Calculated properties

We ran LDA on a sheet of β-InSe (space group P63/mmc) (2 layers) and found that its energy of cleavage is 0.16 J m⁻². When a two-dimensional crystal of copper(II) selenide (space group P4/nmm) (1 layer) is calculated with PBE+D3(BJ), the energy of cleavage is 0.77 J m⁻². We ran PBE+D3(BJ) on a two-dimensional crystal of TaSnSe4 (space group P2/m) (3 layers) and found that its energy of cleavage is 0.47 J m⁻². When a two-dimensional crystal of Bi2InSb3Te9 (space group Cm) (1 layer) is calculated with PET-OMAD-S+D3(BJ) (machine-learned potential), the energy of cleavage is 0.75 J m⁻². We ran PET-OMAD-S+D3(BJ) (machine-learned potential) on a sheet of HfSSe (space group C2/m) (3 layers) and found that its energy of cleavage is 0.72 J m⁻². When a two-dimensional crystal of SnSSe (space group C2/m) (1 layer) is calculated with LDA, the energy of cleavage is 0.21 J m⁻². We ran PET-MAD-S 1.6+D3(BJ) (machine-learned potential) on a two-dimensional crystal of ZrSnSSe3 (space group Cm) (1 layer) and found that its energy of cleavage is 0.31 J m⁻². We ran LDA on a two-dimensional crystal of rhombohedral germanium selenide (space group R3m) (3 layers) and found that its energy of cleavage is 1.01 J m⁻². We ran MACE-MPA-0+D3(BJ) (machine-learned potential) on a two-dimensional crystal of W2MoS3Se3 (space group Cm) (1 layer) and found that its energy of cleavage is 0.51 J m⁻². We ran rev-vdW-DF2 on a sheet of PbSe (space group Cmcm) (4 layers) and found that its energy of cleavage is 0.46 J m⁻². We ran rev-vdW-DF2 on a sheet of GeSb2Te4 (space group R3m) (1 layer) and found that its energy of cleavage is 0.39 J m⁻². When a sheet of 1T-HfSe2 (space group P-3m1) (1 layer) is calculated with CHGNet 0.3.0+D3(BJ) (machine-learned potential), the energy of cleavage is 0.44 J m⁻². We ran PBE+D3(BJ) on a two-dimensional crystal of BiSbTe3 (space group R3m) (3 layers) and found that its energy of cleavage is 0.47 J m⁻². We ran rev-vdW-DF2 on a two-dimensional crystal of CoIrCl6 (space group C2) (2 layers) and found that its energy of cleavage is 0.24 J m⁻². We ran LDA on a two-dimensional crystal of ScPd5I2 (space group I4/mmm) (2 layers) and found that its energy of cleavage is 0.34 J m⁻². When a two-dimensional crystal of alpha-tin selenide (space group Pnma) (3 layers) is calculated with rVV10, the energy of cleavage is 0.53 J m⁻².